DFT results

formula	symmetry	system	functional	electron DP constant [eV]
CaPo	Fm-3m	-	strained cells' levels (r2SCAN, without spin-orbit coupling)	3.1
Na2AuSb	Cmcm	-	strained cells' levels (r2SCAN, without spin-orbit coupling)	2.0
CsK(BH4)2	R-3m	-	strained cells' levels (r2SCAN, without spin-orbit coupling)	0.9
RbIn5S8	C2/m	-	strained cells' levels (r2SCAN, without spin-orbit coupling)	4.1
AgGaTeSe	Cc	-	strained cells' levels (r2SCAN, without spin-orbit coupling)	6.1
cuprite copper(I) oxide	-	-	strained cells' levels (r2SCAN, without spin-orbit coupling)	5.8
byströmite (magnesium antimonate)	-	-	strained cells' levels (r2SCAN, without spin-orbit coupling)	9.2
ordered MgTe0.75Se0.25	P-43m	temperature: 300, bands: hse06, carriers: electrons, doping: 19	strained cells' levels (r2SCAN, without spin-orbit coupling)	1.1